DFT results

Crystal & Symmetry & Theory & Result \\
\hline
trigonal Ti$_2$Ni$_4$GaAl & No. 164 & r²SCAN & colour CIELAB (L*) 80; colour CIELAB (a*) 0.00; colour CIELAB (b*) 2; colour CIELAB (C*) 2 \\
cubic Ta$_2$WFe & No. 225 & r²SCAN & interband ε2 (3 eV) 19; interband ε2 (5 eV) 14 \\
cubic SrGd$_2$O$_4$ & No. 227 & r²SCAN & electrons per atom (filled shells, Gd 5d) 1.2; band centre from the valence band top (filled shells, Gd 5d) -2.05 eV; electrons per atom (filled shells, Gd 4f) 7.1; band centre from the valence band top (filled shells, Gd 4f) -2.06 eV; electrons per atom (filled shells, O 2p) 5.0; band centre from the valence band top (filled shells, O 2p) -1.55 eV \\
HP-cesium pentaborate & - & r²SCAN & mean Bader charge (Cs) 0.92 e; mean Bader charge (B) 2.44 e; mean Bader charge (O) -1.64 e \\